Simulation summary

Within r2SCAN+rVV10, a cluster of 4 Mo atoms on the bare monoclinic ZrO2(-111) surface (best structure from the search, no reaction with the substrate) (remark: this method missed its lab check) is found to have an energy per atom relative to the bulk metal of 2.54 eV, an average binding energy per atom of the supported cluster, free-atom reference (positive = bound) of 3.45 eV and a splitting energy into 2-atom + 2-atom adsorbed clusters of 3.09 eV.
Within ωB97M-V/C-PCM//B3LYP-D4, aqueous silicon–silicon bond oxidation in the Si(OH)3–SiF3 cluster model of Si with peracetic acid as the oxidizer (stepwise oxidation mechanism, 3 additional explicit waters, etchant concentration 1 mol/L) (remark: this method missed its lab check) is found to have a reactant-complex free energy at 25 °C, referenced to the free reactants of 9.2 kJ mol⁻¹, a free energy of TS1 (Si–O formation with H transfer) relative to the isolated reactants at 25 °C of 32.0 kJ mol⁻¹, a G_rel (intermediate, scissile bond intact, 25 °C, zero at separated reactants) of 17.5 kJ mol⁻¹, a G_rel of TS2 (Si–O formation + Si–Si scission + O–O scission + H transfer, 25 °C, zero at isolated reactants) of 40.5 kJ mol⁻¹ and a free energy of the product complex with respect to the isolated reactants at 25 °C of -571.8 kJ mol⁻¹.
Within r2SCAN with HSE06 band edges + a polaron self-interaction correction, Ca on B's site in BN (F-43m) (in the growth that favours it most, with chemical potentials relative to the elements of -1.61 eV for Ca and -1.6 eV for B) (remark: not converged with the cell's size; not checked against measurements) is found to have a defect formation energy of the 0 charge state for EF at the valence band edge of 11.16 eV.
An unsupported 0.99-nm-thick nanosheet with (110) faces, made of tetragonal CuAl2 (copper dialuminide) (I4/mcm, No. 140) (9 atomic planes, both surfaces truncated at the Al plane 1.35 Å above the next Al plane, ordered array of 4.9 Cl adatoms per nm² on the upper surface, current in the [001] direction at 300 K) was studied in RPBE on rescaled r2SCAN geometries (remark: not checked against measurements), where its ballistic conductance per unit width at E − EF = -0.2 eV equals 7.09 G₀/nm, its ballistic conductance per unit width at E − EF = -0.1 eV equals 7.51 G₀/nm, its ballistic conductance per unit width at E − EF = +0.1 eV equals 5.82 G₀/nm and its ballistic conductance per unit width at E − EF = +0.2 eV equals 5.82 G₀/nm.
the reaction HCOOH* → HCO* + OH* on Rh(111) precovered with 1.9 acac per nm² (1.57 nm² cell, acac: acetylacetonate) was studied in r2SCAN+rVV10//rev-vdW-DF2 (remark: not checked against measurements; the slab's lower magnetic state isn't used), where its reaction energy E_rxn, non-interacting separate adsorbates equals -0.20 eV.
An O atom (bonded to 3 In; to 4 In without the defect; 3.80 Å from the defect) at an O vacancy holding two H (charge +2; as one H on metal and a hydroxyl; the missing O was bonded to 3 In; nearest metals In at 2.0 Å, In at 2.3 Å, In at 2.7 Å, Zn at 2.8 Å and In at 3.5 Å) in a-InZnO (In:Zn = 5:1) was studied in DFT-r2SCAN (remark: not checked against measurements; a learned potential made the glass; without the cell's charged background, about 0.2 eV higher per unit of positive charge; with the core hole its sign may differ), where its O 1s BE shift (initial state only) vs. mean O BE of the defect-free film equals -0.01 eV and its initial-state O 1s core-level binding energy shift relative to the same atom in the defect-free structure equals 0.22 eV.
Within HISS, a vacancy of O in α-quartz GeO2 (P3121) (net spin 1 μB at charge +1 and 0 μB at charge 0, in a metastable form at charge +1) (remark: one charge is never the lowest (negative U)) is found to have a configuration-coordinate difference ΔQ between the q = +1 and q = 0 equilibrium geometries of 4.56 amu^½ Å and a largest single-atom relaxation between charge states +1 and 0 of 0.34 Å.
Within r2SCAN+rVV10//rev-vdW-DF2, CH3CH2I(ads) → CH3CHI(ads) + H(ads) on acetylacetonate-covered Ru(0001) (2.5 ligands/nm²) (1.59 nm² cell, acac: acetylacetonate) (remark: not checked against measurements) is found to have a reaction energy E_rxn, non-interacting separate adsorbates of 0.91 eV.
Within DFT-PBEsol, Ruddlesden-Popper Sr4Ti3O10 with 1 La for Sr and 1 Na for Sr in 2 formula units (lowest arrangement found, stress-free, space group P1, the ideal Ruddlesden-Popper cell's axes a ≤ b, single domain at 0 K and fixed strain) (remark: the same calculation in r2SCAN+rVV10 missed its lab check; the Ruddlesden-Popper cell can't hold tilts that may lower it; the cell is polar, so this may be a frozen ferroelectric's response) is found to have an effective k value along a over ±1 MV/cm of 127, an induced polarization along the a axis at 1 MV/cm for the stiffer field polarity of 10.99 μC cm⁻², a volumetric energy density on charging to 1 MV cm⁻¹ in the dielectrically stiffer sense along a of 5.00 J/cm³, a P_ind at 1 MV/cm along the more polarizable of +a and −a of 11.38 μC cm⁻² and an energy storage density at 1 MV/cm along the a axis, in the softer sense of 5.17 J/cm³.
An ordered monolayer of the silanetriol C8H20O3Si (O-H* + R-Si(OH)3 → O-Si(OH)2R* + H2O, R = octyl) on Si(111), with one OH on each top Si atom was studied in BEEF-vdW on rev-vdW-DF2 geometries (remark: not checked against measurements; the silanes aren't cross-linked; a small difference, which magnifies errors), where its energy change per molecule added on taking the packing density from 3.13 to 3.91 per nm² (negative if energy is released) equals 0.0 eV.
Within r2SCAN with half a core hole, an O atom (neighbours Ga at 1.86 Å (which has 4 O), Ga at 1.88 Å (4 O), Ga at 1.92 Å (4 O)) in non-crystalline In–Ga–Zn oxide with [In]:[Ga]:[Zn] = 1:4:1 (quenched, defect-free, sample ID 2, 1 eV broadening applied, energy calibrant: measured ZnO peak) (remark: not checked against measurements; a learned potential made the glass) is found to have an absolute height of the 1st of 3 peaks in the oxygen K-edge absorption spectrum of 1.05 Mb, an O K-edge XAS peak cross-section (peak 2 of 3) of 1.22 Mb and a σ_abs at the 3rd of 3 O K-edge peaks of 0.73 Mb.
Within DFT-r2SCAN, an In atom (bonded to 6 O; 3.89 Å from the defect) at an O vacancy (charge 0; the missing O was bonded to 2 In, 1 Ga and 1 Zn; nearest metals Zn at 1.7 Å, Ga at 1.7 Å, In at 2.4 Å, In at 2.4 Å and Ga at 3.3 Å) in non-crystalline In–Ga–Zn oxide with [In]:[Ga]:[Zn] = 4:1:1 (remark: such values missed their lab check, which had only other elements; a learned potential made the glass) is found to have a ¹¹⁵In quadrupole coupling C_Q (eQV_zz/h) of -176 MHz and an asymmetry ηQ of the quadrupole coupling tensor of 0.85.
An O atom (of a hydroxyl; neighbours Ga at 1.87 Å (which has 4 O), Ga at 1.98 Å (5 O); H at 0.967 Å; 0.97 Å from the defect) at interstitial H (charge +1; as a hydroxyl; nearest metals Ga at 2.4 Å, Ga at 2.4 Å, Ga at 2.8 Å, Ga at 3.0 Å and Ga at 3.3 Å) in Ga2O3 with an amorphous structure was studied in DFT-r2SCAN (remark: such values missed their lab check; a learned potential made the glass), where its C_Q(¹⁷O) equals 7.30 MHz and its asymmetry ηQ of the quadrupole coupling tensor equals 0.74.
A Cl atom (in Cl2HSi; bonded to Si, and to Si of the surface) of reacted SiHCl3 (split into Cl2HSi (on N and Si) and Cl (on Si)) on pristine (0001) facet of β-phase Si3N4 (adsorbed at a surface density of 0.67 × 10¹⁴ per cm²) was studied in PBEsol ΔSCF on r2SCAN+rVV10 geometries (remark: its lab check passed, but had no case like this; the surface is metastable, as it has a lower form; other products may be lower), where its BE(Cl 2p3/2) relative to E_vac of the surface prior to adsorption (single-line experimental calibration) equals 206.42 eV.
an isolated slab of 8 cation layers cleaved from bulk Fm-3m fluorite CeO2 parallel to (110) (2 NH3 adsorbed on each surface per 42 Å² cell) was studied in r2SCAN+rVV10 (remark: not checked against measurements), where its (d_1,2 − d_bulk)/d_bulk for cation planes numbered from the surface (mean over both sides of the slab) equals -10.1 %, its (d_2,3 − d_bulk)/d_bulk for cation planes numbered from the surface (mean over both sides of the slab) equals 5.1 %, its (d_3,4 − d_bulk)/d_bulk for cation planes numbered from the surface (mean over both sides of the slab) equals -2.5 % and its (d_4,5 − d_bulk)/d_bulk for cation planes numbered from the surface (mean over both sides of the slab) equals 1.9 %.
Within DFT-PBEsol, the band of the symmetric C-H stretch of CH3 bonded to Si (the lower in wavenumber of 2 such; one mode per cell) at the reacting site after the step SiMe3Cl → SiMe3* + Cl* on bare monoclinic HfO2(-111) (1.3 nm² cell) (remark: not checked against measurements; the product may have lower forms) is found to have an IR band intensity per simulation cell (electric field along the surface normal) of 1.3 km/mol.
Within r2SCAN+rVV10, MgCp2 adsorbed on amorphous SiO2 with 4.1 OH per nm² (adsorbed without dissociation, 0.69/nm²) (remark: this method missed its lab check; partly dissociated, with a bond stretched by over 18%; one small patch, and a learned potential made the glass; the surface is metastable, as it has a lower form) is found to have an adsorbate binding energy Eb (more negative = stronger binding) of -1.13 eV.
gaseous Sn(CH3CH2O)Cl was studied in ωB97X-D3(BJ), where its total dipole moment equals 1.71 D.
An N atom (in N2; bonded to N, and to Cu of the surface) of reacted N2O (split into N2 (on Cu) and O (on Cu)) on Cu(100) (clean surface) (adsorbed at a surface density of 0.99 × 10¹⁴ per cm²) was studied in PBEsol ΔSCF on r2SCAN+rVV10 geometries (remark: other products may be lower), where its N 1s binding energy (referenced to the Fermi level, calibrated to one measured line) equals 400.59 eV.
Within r2SCAN+rVV10, a wurtzite-phase Zn0.67Mg0.33O (0001) layer between two grounded N-terminated MoN (0001) contacts (t = 8 cation planes, ordered alloy with the scarcer cation in zigzag chains, MoN (NiAs structure) with in-plane lattice set to the film's, abrupt interfaces, single ferroelectric domain, plane index counted from the interface P is directed away from) (remark: not checked against measurements; an electrode reconstructed) is found to have an out-of-plane polar off-centering of cations relative to anions in cation plane 7 of 0.60 Å and an out-of-plane polar off-centering of cations relative to anions in cation plane 8 of 0.66 Å.
The S_C–C_i center in 4H-silicon carbide (P63mc, No. 186) (4H host, +1 charge state, spin-1/2 center at the carbon h site, symmetry close to C1) was studied in r2SCAN on HSE06 geometries, where its summed spin population Σρ(C) equals 0.81 electrons, its summed spin population Σρ(S) equals 0.02 electrons and its summed spin population Σρ(Si) equals 0.17 electrons.
A surface O atom (bonded to H and 2 Ti; donating an H bond to O; 1.2 Å below the adsorbate-free surface's top heavy atom; one of 2 alike) beside the adsorbed product of the step O-H* + Zr(NMe2)4 → O-Zr(NMe2)3* + HNMe2 on OH-terminated anatase TiO2(001) (4.7 terminal OH nm⁻²) (adsorbed at a surface density of 0.78 × 10¹⁴ per cm²) was studied in r2SCAN+rVV10 (remark: the real surface's full reconstruction is left out; the product may have lower forms), where its interatomic distance between bonded O and H atoms equals 0.97 Å, its shortest O-Ti bond distance equals 1.91 Å, its maximum O–Ti bond length equals 2.36 Å and its hydrogen-bond distance from the donated H to the O acceptor equals 1.84 Å.
A surface Cu atom (bonded to O, and to N of the adsorbate; 0.4 Å below the adsorbate-free surface's top heavy atom) beside reacted SiH3(NiPr2) (split into C6H16NSi (on Cu and O) and H (on Cu)) on bare Cu2O(111) (coverage 0.81 per nm²) was studied in r2SCAN ΔSCF on r2SCAN+rVV10 geometries (remark: its lab check passed, but had no case like this; another termination may be more stable; the surface is metastable, as it has a lower form; includes a rearrangement of the slab; its calibration, in a metal, may not carry over; other products may be lower; less sure for a transition metal in a compound), where its BE(Cu 2p3/2) relative to E_vac of the surface prior to adsorption (single-line experimental calibration) equals 937.90 eV.
Within ωB97X-D3(BJ), the transition state of the gas-phase protolysis Zr(NH2)Cl3 + NH3 → Zr(NH2)2Cl2 + HCl (singlet path) is found to have an imaginary frequency magnitude of 119 cm⁻¹ and a total Hirshfeld charge of the reactant 1 fragment of 0.01 e.
the gas-phase reaction SnCp2 → SnCp + Cp was studied in a collision-limit estimate on ωB97M(2)//PBE0-D3(BJ) (remark: not checked against measurements), where its upper-bound log10 k(p→∞) at 200 °C, with k in s⁻¹ equals -11.8, its upper-bound log10 k(p→∞) at 300 °C, with k in s⁻¹ equals -6.3 and its upper-bound log10 k(p→∞) at 400 °C, with k in s⁻¹ equals -2.5.
A Zn_Ti center in cubic perovskite strontium titanate was studied in DD-RSH-CAM (remark: a further charge may be stable), where its upper limit of the stable charge-state range equals 0.00 e.
Within r2SCAN + Kubo-Greenwood on PBEsol geometries, antisite disorder in Ru2Al3 (I4/mmm) (long-range order parameter 0.90, where 1 is ordered and 0 random, begun with parallel moments, atoms at rest, averaged over directions) (remark: not checked against measurements; some moments ended antiparallel, which may not be the lowest order; this functional tends to overestimate metals' moments; relaxed without spin) is found to have a spin-up residual resistivity (spin parallel to the initial moments) of 430 micro-ohm cm and a residual electrical resistivity of the down-spin subband alone (initial moments taken as spin up) of 430 micro-ohm cm.
An O atom (bonded to 4 Hf at 2.10 to 2.50 Å; 5.2 Å from the defect's centre; 3.1 Å into the amorphous HfO2 from the SiO2/HfO2 interface nearest the channel's upper face) at an O vacancy (charge 0; 4.5 Å into the amorphous HfO2 from the SiO2/HfO2 interface nearest the channel's upper face) in a stack of HfO2/SiO2 gate stack on Si(001) was studied in HSE06 ΔSCF (remark: atoms' shifts narrowly missed their lab check; one small model of the interface), where its defect-induced shift in the O 1s binding energy of the same atom equals 0.04 eV.
Within DFT-r2SCAN, Ta substituting for Ni at the Σ3 (111)[1-10] symmetric tilt grain boundary in CsCl-type NiAl (3.52 solute atoms per nm²) (remark: the solute changed the boundary's structure) is found to have a d_min(Ta-Ni) of 2.48 Å, a d_min(Ta-Al) of 2.65 Å, a Bader charge on the tantalum solute of 0.31 e and a Δδn (normal expansion, relative to clean GB) of 0.29 Å.
The band of the antisymmetric C-H stretch of CH2 bonded to C and Ru (2 modes per cell) at the reacting site after the step Ru(dmbd)(CO)3 → Ru(dmbd)(CO)2* + CO* (dmbd = 2,3-dimethylbutadiene) on Al(111) (clean) (slab model with a cell area of 1.1 nm²) was studied in r2SCAN+rVV10 (remark: the product may have lower forms), where its mean bond distance of the stretching bonds equals 1.086 Å and its longitudinal Cartesian force constant between the bonded atoms equals 32.0 eV/Å².
A Ga atom (neighbours O at 1.84, 1.86, 1.88 and 1.91 Å; nearest metal In at 2.94 Å; 2.38 Å from the defect) at interstitial H (charge +1; as a hydroxyl; nearest metals Ga at 2.4 Å, Ga at 2.5 Å, In at 2.5 Å, Ga at 2.6 Å and In at 2.8 Å) in a-InGaO (In:Ga = 1:2) was studied in DFT-r2SCAN (remark: such values missed their lab check; a learned potential made the glass), where its quadrupole interaction constant C_Q of the ⁷¹Ga nucleus equals 27.5 MHz and its asymmetry ηQ of the quadrupole coupling tensor equals 0.40.
Within DFT-HSE06, the Ga_Hf–H_i center in HfZrO4 (HZO) (Pc, No. 7) (ordered phase of the alloy, minimum-energy defect configuration at each q) (remark: not checked against measurements) is found to have a P_min (q = 0), lowest principal value of the elastic dipole tensor Pij (P > 0 for expansion) of -5.2 eV, an intermediate principal elastic dipole component, charge 0 (sign convention: positive = expansive) of -0.1 eV and a highest principal component of the elastic dipole tensor, P_max (charge state 0, positive for expansion of the host) of 9.0 eV.